Computed values

compound	space group	theory	remark	result
CuSi2O5	P21/c	r²SCAN+U+rVV10	-	computed least direct gap 2.67 eV
Li2BeO2	Pna21	HSE06	-	computed least direct gap 7.84 eV
CuOsO4	Cmmm, No. 65	HSE06	-	computed least direct gap 1.75 eV; density 8.33 g/cm³; energy above competing phases 11 meV/atom
LiLaOTe	P4/nmm, No. 129	HSE06	-	computed least direct gap 3.12 eV; computed band gap with spin-orbit coupling 2.66 eV
NaHfBO4	Pnma, No. 62	HSE06	-	computed least direct gap 5.99 eV; computed band gap with spin-orbit coupling 5.84 eV; density 6.21 g/cm³; energy above competing phases 57 meV/atom
WMoTe4	Pm	HSE06	-	computed least direct gap 1.38 eV; computed band gap with spin-orbit coupling 1.00 eV
Ge3O5(OH)2	C2, No. 5	HSE06	-	computed least direct gap 4.35 eV
TbCuSeS	P2_1/c, No. 14	HSE06	4f levels left out	computed least direct gap 1.75 eV; computed band gap with spin-orbit coupling 1.70 eV
WMnFeAl	F-43m	HSE06	-	computed least direct gap 0.55 eV; computed band gap with spin-orbit coupling 0.15 eV
BaSr(CN2)2	P4/nbm, No. 125	HSE06	-	computed least direct gap 3.98 eV; computed band gap with spin-orbit coupling 3.99 eV
CsAl2Ti2F15	C2, No. 5	HSE06	-	computed least direct gap 7.17 eV
antifluorite rubidium oxide	-	HSE06	-	computed least direct gap 3.36 eV